Computed values

| Formula | Case | Theory | Remark | net number of Rh atoms deposited per unit area per cycle at 200 °C [atoms/nm²] | net number of Rh atoms deposited per unit area per cycle at 300 °C [atoms/nm²] |
|---|---|---|---|---|---|
| plasma-free ALD of Rh metal on Rh(211) with [RhCl(PF3)2]2 and O3 | doses: 10 Pa for 2 s then 100 Pa for 10 s, with 5 s purges | a mean-field microkinetic model on RPBE//rev-vdW-DF2 (worse than guessing on published processes) | this model missed its lab check; every site acts as a step edge in the model; saturation is unsure, as dense layers rebuild the surface; no growth of Rh, with solid RhO2 favoured; that may be false, as this functional puts deposition too far uphill | 0.00 | 0.00 |